Calculations on SrCN₂ [I4/mcm] with r2SCAN yield a crystallographic density Dx of 3.80 g/cm³, a ΔE vs. competing phases of 30 meV per atom and an atomization energy per atom of 5.70 eV per atom.

Calculations on CuB₂AsS₂ [I4̄m2] with r2SCAN yield a magnetic moment of 0.00 Bohr magnetons per atom.

With PBE, we obtain for PtRhCr₂ [P4/mmm] a magnetic moment of 0.00 Bohr magnetons per atom.

With r2SCAN, we obtain for CoCaO₂ [P2₁/m] a magnetic moment of 0.00 Bohr magnetons per atom.